First-principles data

Calculations on W₂Pd₂TiHf in Imm2, #44 with HSE12s (remark: without LO-TO splitting) yield a highest-frequency Γ mode without LO–TO splitting of 294 cm^-1.

Calculations on Mg2Pb2SnS5 in R3m (+2.4% uniaxial strain along [0001]) with HISS yield a volume per atom of 22.6 A^3/atom.